native cobalt oxide, modelled as wurtzite CoO(0001) with 5.7 bridging OH/nm², reaction MoCl5 → MoCl5* (between the inhibitors) at a full inhibitor layer of acetic acid (bound by AcOH + OH* → C2H3O2* + H2O; 5.7 per nm²), less one molecule per cell,, surface cell area 1.40 nm², p = 10 Pa; transition-state theory on HSE06-D3(BJ)//r2SCAN+rVV10 (remark: not checked against measurements; from a constrained structure, not a true saddle; its electronic state is in doubt; the product can fall back, so it assumes a further step that takes 1 s; the top may be a constrained point on the way into the layer; with estimated vibrations); log10 of the site-normalised net rate (s⁻¹) at 250 °C, parallel reactions not considered: -1.9; log10 of the site-normalised net rate (s⁻¹) at 400 °C, parallel reactions not considered: -4.5; log10 of the site-normalised net rate (s⁻¹) at 550 °C, parallel reactions not considered: -6.0
the reaction SiHCl* → SiH* + Cl* on Si-terminated MnP-type RhSi(011) (axes b < a < c); r2SCAN+rVV10//rev-vdW-DF2 (remark: not checked against measurements); reaction energy with each species adsorbed separately: -0.05 eV
reaction IrOBr2(g) → IrOBr(g) + Br(g); PBE0-D3(BJ)//ωB97X-D3(BJ) (remark: not checked against measurements; includes a large, rough spin-orbit shift); energy required to break the bond at T = 0 K: 2.80 eV
Si (Fd-3m, cubic), ordered Se-for-Si substitution (1 per 16 Si sites), cell formula Si15Se, SG F-43m, charge 0, tensile axis [111], other σij = 0; HSE06 on r2SCAN geometries (remark: not checked against measurements; a rough estimate, from a coarse k-mesh; the structure may change to another form before the highest stress; earlier instabilities weren't tested); estimated ideal tensile strength σ_ideal at the r2SCAN peak-stress strain: 17.7 GPa
adsorbed Ru monomer on Rh(111) stretched biaxially by 1.5%; transition-state theory on r2SCAN+rVV10 with PBEsol's prefactor (remark: not checked against measurements; functionals disagree on its spin; the slab's magnetism may be an artefact; only a scale, as the barrier is under 3 kT); single-path hopping rate in the most favorable direction at 400 °C: 2.3e+11 s⁻¹
amorphous InGaZnO4 of low density (4.75 g/cm³), O atom (bonded to 2 Ga and 1 Zn; 3.67 Å from the defect) at interstitial H (charge +1; as a hydroxyl; nearest metals Ga at 2.4 Å, In at 2.6 Å, Zn at 2.8 Å, Ga at 3.2 Å and Zn at 3.3 Å); r²SCAN (remark: such values missed their lab check; a learned potential made the glass); ¹⁷O quadrupolar coupling constant C_Q: -5.09 MHz; η (EFG): 0.72
Y-doped wurtzite AlN with Y on 16.7% of cation sites, filling adjacent (0001) planes one after another, Al40Y8N48 supercell, cell relaxed to zero stress, no domain walls; r2SCAN+rVV10 (remark: this method missed its lab check); piezoelectric strain constant d33: 6.2 pm/V; piezoelectric strain constant d31: -2.6 pm/V; piezoelectric strain constant d15: -12.9 pm/V; effective piezoelectric coefficient d33,f of a clamped film along c: 4.25 pm/V
gas-phase reaction In(guan) → In + guan, guan: N,N'-diisopropyl-2-dimethylamidoguanidinato; a collision-limit estimate on CCSD(T)//PBE0-D3(BJ) (remark: not checked against measurements; spin-orbit coupling is treated only roughly; the program warned about an electronic state); log₁₀ of the upper-bound high-pressure-limit rate coefficient in s⁻¹ at 200 °C: -20.7; log₁₀ of the upper-bound high-pressure-limit rate coefficient in s⁻¹ at 300 °C: -14.1; log₁₀ of the upper-bound high-pressure-limit rate coefficient in s⁻¹ at 400 °C: -9.5
gaseous SiF3(StBu)⁻, doublet, in loosely held pieces, anion of: (tert-butanethiolato)trifluorosilane; ωB97X-D3(BJ); stockholder (Hirshfeld) charge on Si: 0.38 e; net charge on each F atom from Hirshfeld population analysis: -0.24 e; Hirshfeld Nα − Nβ for the Si atom: 0.00; Hirshfeld ρs per F atom: 0.00
In-Ga-Zn oxide (amorphous, 4:2:3 metal atomic ratio), O atom (bonded to 2 In and 2 Zn; 2.97 Å from the defect) at interstitial H (charge +1; as a hydroxyl; nearest metals Zn at 2.4 Å, Zn at 2.5 Å, Zn at 2.6 Å, In at 2.8 Å and In at 3.6 Å); HSE06 on r2SCAN geometries (remark: such values missed their lab check; a learned potential made the glass; includes a lasting rearrangement of the glass; the sign means little, as η is near 1); ¹⁷O quadrupolar coupling constant C_Q: -2.50 MHz
TiSi2 (Fddd, orthorhombic), silicon monovacancy (V_Si), a shortest, b intermediate, c longest; PBEsol + dilute-defect thermodynamics with r2SCAN vibrations (remark: the same calculation in r2SCAN missed its lab check on diffusion in compounds); log₁₀ of the thermal-equilibrium defect concentration per lattice site at 400 °C at exact stoichiometry: -18.6; log10 ceq (per lattice site) at 400 °C, Si-rich by 0.2 at.%: -23.8; log10 ceq (per lattice site) at 400 °C, Ti-rich by 0.2 at.%: -13.8
amorphous GaZnO_x (Ga/Zn = 1/2), H atom (of a hydroxyl; nearest O at 1.003 and 1.70 Å; its O has Ga at 1.88 Å (which has 4 O), Zn at 1.98 Å (4 O), Zn at 2.24 Å (5 O)) at interstitial H (charge +1; as a hydroxyl; nearest metals Ga at 2.4 Å, Zn at 2.5 Å, Zn at 2.5 Å, Zn at 2.6 Å and Zn at 2.8 Å); LAK on r2SCAN geometries (remark: such values missed their lab check, which had only other elements; a learned potential made the glass; includes a lasting rearrangement of the glass); ²H quadrupole coupling constant C_Q: 0.185 MHz; η (EFG): 0.07
porous organosilicate glass (SiCOH) with two methyl groups to three Si (modelled as Si27C18O45H54), one Ne atom, at one cell's bottleneck, centred 2.72 Å from the nearest atom of the undisturbed glass, closest contact Ne to H 2.74 Å, at the transition state; r2SCAN+rVV10 (remark: the glass is a bond-switching model; the top is approximate, as no saddle converged); net charge on the Ne atom by Bader partitioning: -0.01 e; displacement of the most displaced atom of the amorphous host: 0.03 Å; host strain energy: 0.00 eV
Mo3Al (Pm-3n, cubic), O_i migration; r2SCAN+rVV10 on rescaled r2SCAN geometries (remark: not checked against measurements); Em (3D diffusion, without ZPE): 0.47 eV; activation energy for three-dimensional migration including r2SCAN zero-point energy: 0.44 eV
bilayer of α-In2Se3-type Ga2Se3 (fourfold side down) in AbBcA BaAcB stacking, stacking written from the bottom layer up, anion sites capitalized; r2SCAN+rVV10 (remark: not checked against measurements); electrostatic potential step Δφ across the slab (vacuum above minus below): -2470.4 mV; electron transfer from the bottom layer to the top layer: -2.54 ×10¹² cm⁻²
Ta in place of Hf paired with N in place of O at the 180° domain wall on (010) in polar orthorhombic (Pca21) Hf0.5Zr0.5O2, charge state 0, 3-fold O site, defect positions (0, 0, 0) and (0.25, -0.25, 0.25) in the cell of the nonpolar parent phase, alternating cation layers along c, tetragonal pattern and polar-layer registry preserved, 1 defect/53 Å² of wall, O atoms stay in their cation tetrahedra as the wall advances; LDA on r2SCAN+rVV10 geometries (remark: not checked against measurements); energy barrier for moving the defect-free domain wall over the same wall area: 0.080 eV
3C-SiC (F-43m, cubic), Sn_i migration, path: the lowest for long-range travel, charge +4; HSE06 (remark: a rival form or path lies close; not checked against measurements); minimum eigenvalue of ΔPij = Pij(saddle) − ⟨Pij(ground state)⟩, averaged over orientations, P being the elastic dipole tensor (positive for expansion): -9.5 eV; second-largest eigenvalue of the migration dipole tensor P_sad − ⟨Pgs⟩, ground state averaged over its orientations, positive sign for dilation: -2.8 eV; largest eigenvalue of ΔPij = Pij(saddle) − ⟨Pij(ground state)⟩ averaged over orientations (positive for lattice expansion): 20.4 eV
amorphous TiO2 with 4.1 OH per 100 Å² of surface, MoCl5 adsorbed on a full inhibitor layer of bis(dimethylamino)dimethylsilane (bound by SiMe2(NMe2)2 + H* → SiC4H12N* + C2H7N; 2.0 per nm²), less one molecule per cell,, surface cell area 1.46 nm², p = 10 Pa; transition-state theory on HSE06-D3(BJ)//r2SCAN+rVV10 (remark: not checked against measurements; one patch of a glass that a learned potential made; with estimated vibrations); log₁₀ of the equilibrium fractional surface coverage of the undissociated molecule at 400 °C, reactions excluded: -1.4
bare Ru(0001) slab, bis(ethylcyclopentadienyl)ruthenium adsorbed on a full inhibitor layer of butylphosphonic acid (bound by BuPO3H2 → PC4H10O3* + ½ H2; 5.7 per nm²), surface cell area 1.57 nm², p = 10 Pa; transition-state theory on r2SCAN+rVV10 (remark: not checked against measurements; the reference layer relaxed to a lower form; with estimated vibrations); log₁₀ of the equilibrium fractional surface coverage of the undissociated molecule at 250 °C, reactions excluded: -7.7
Si2N2O/Si(001), Si dangling bond (backed by three Si, a centre of the Pb family) near the interface, 0.8 Å into the Si from interface 1, total charge -1, reaction: Si-H + H in a bond of the channel → bare Si + H2; HISS + transition-state theory with a kT/h prefactor (remark: one path at one site in one model; the bonds that change differ from those named; the same calculation in HSE06 missed its lab check); log10 of the ZPE-corrected forward rate constant in s⁻¹ at 125 °C: -1.6; log10 of the ZPE-corrected forward rate constant in s⁻¹ at 400 °C: 4.5; decadic logarithm of the ZPVE-corrected rate constant of the reverse reaction in s⁻¹ at 125 °C: 8.8; decadic logarithm of the ZPVE-corrected rate constant of the reverse reaction in s⁻¹ at 400 °C: 10.7
YAl3N4 (Cm, monoclinic), interstitial ruthenium (Ru_i), atomically ordered alloy; r2SCAN with HSE06 band edges (remark: a lower state may be missing; less sure for a partly filled d or f shell; an unsure finite-size correction; the host's gap may be too narrow; the guest may have taken a host atom's site); transition level ε(2+/4+) measured from the VBM: 1.11 eV; transition level ε(2+/4+) measured down from the CBM: 2.60 eV
amorphous SiO2 with 4.1 OH per nm², full inhibitor layer of CF3C2H4SH (bound by CF3C2H4SH + OH* → C3H4SF3* + H2O), 1.45 nm² cell, 3.4 molecules per nm²; optB88-vdW//r2SCAN+rVV10 (remark: r2SCAN+rVV10 missed its lab check on layers' densities and losses; one patch of a glass that a learned potential made; the full layer is unfavourable at 200 °C and 100 Pa; the slab has a lower form; this layer may not form); average reaction energy per molecule: 0.26 eV; reaction energy of putting back the most weakly held molecule: 0.29 eV
bare, unpassivated NiSi(010) (space group No. 62, Pnma setting, b shortest), surface Ni atom (bonded to 4 Si, and to C and Zn of the adsorbate; 0.3 Å above the adsorbate-free surface's top heavy atom) beside intact adsorbed ZnMe2, 0.89 nm⁻² coverage; RPBE ΔSCF on r2SCAN+rVV10 geometries (remark: its lab check passed, but had no case like this; the thin slab distorts; the surface is metastable, as it has a lower form; at best metastable, as a reacted form is lower); Ni 2p3/2 BE shift from the substrate signal: -0.84 eV
the gas-phase reaction NbCl4(OMe) → NbCl4 + OMe; a collision-limit estimate on r2SCAN-D4//PBE0-D3(BJ) (remark: not checked against measurements); log₁₀ of the upper-bound high-pressure-limit rate coefficient in s⁻¹ at 200 °C: -16.5; log₁₀ of the upper-bound high-pressure-limit rate coefficient in s⁻¹ at 300 °C: -10.3; log₁₀ of the upper-bound high-pressure-limit rate coefficient in s⁻¹ at 400 °C: -6.0
B-Nb2O5 (C2/c, monoclinic), interstitial zinc (Zn_i); HSE06; minimum Zn–O interatomic distance in charge state +2: 1.95 Å; minimum Zn–O interatomic distance in charge state +1: 1.94 Å
reaction PHCl2(g) → PHCl(g) + Cl(g); B2GP-PLYP-D3(BJ)//ωB97X-D3(BJ) (remark: not checked against measurements); energy required to break the bond at T = 0 K: 3.23 eV
gas-phase reaction Ti(OMe)3(OiPr) → TiH(OMe)3 + Me2CO; ωB97M-V//PBE0-D3(BJ) (remark: not checked against measurements); reaction enthalpy at 298 K: 190.6 kJ mol⁻¹; Gibbs free energy of reaction at 298 K and 1 bar: 140 kJ mol⁻¹; Gibbs free energy of reaction at 500 K and 1 bar: 103 kJ mol⁻¹; Gibbs free energy of reaction at 700 K and 1 bar: 67 kJ mol⁻¹
Ni + Sr system (two neutral atoms in free space), lowest-energy state found, with respect to the isolated atoms; scalar-relativistic Hartree-Fock (remark: not checked against measurements); V(r = 0.25 Å): 10808.1 eV; V(r = 0.3 Å): 7072.5 eV; V(r = 0.35 Å): 4691.0 eV; V(r = 0.4 Å): 3262.1 eV; V(r = 0.45 Å): 2347.0 eV; V(r = 0.5 Å): 1709.4 eV
S + Ca system (two neutral atoms in free space), lowest-energy state found, with respect to the isolated atoms; scalar-relativistic Hartree-Fock (remark: not checked against measurements); V(r = 1.6 Å): 8.965 eV; V(r = 1.8 Å): 3.050 eV; V(r = 2 Å): 0.012 eV
polar orthorhombic (Pca21) ZrO2 with Gd on 6.25% of the cation sites and compensating vacancies on 1.56% of the O sites, stress-free, one quasi-random Zr30Gd2O63 cell, uniform polarization reversal through the tetragonal structure; LDA (remark: the same calculation in r2SCAN+rVV10 missed its lab check; real films switch at far lower fields); forward intrinsic coercive field (maximum-slope estimate from the switching path): 10.2 MV/cm; homogeneous-switching coercive field from the path's steepest slope, backward: 8.7 MV/cm
gas-phase reaction SiH3(SMe) → SiH2 + MeSH; transition-state theory on ωB97M-V//PBE0-D3(BJ) (remark: not checked against measurements; the saddle lies below the separated products); log10 of the first-order rate coefficient at the high-pressure limit, in s⁻¹, at 200 °C: -14.6; log10 of the first-order rate coefficient at the high-pressure limit, in s⁻¹, at 300 °C: -9.7; log10 of the first-order rate coefficient at the high-pressure limit, in s⁻¹, at 400 °C: -6.2
reaction Ti(CH3CH(CH3)OH)(CH3CH(CH3)O)2(NH)* → Ti(CH3CH(CH3)O)2(NH)* + CH3CH(CH3)OH* on N/Ti-terminated TiN(100); optB88-vdW//rev-vdW-DF2 (remark: the same calculation in rev-vdW-DF2 missed its lab check); barrier height from the adsorbed reactant to the transition state: 0.50 eV